First-principles data

Within HSE06, ZnCu3 (Fm-3m) (remark: without LO-TO splitting) is found to have a highest optical phonon frequency at Γ of 212 1/cm.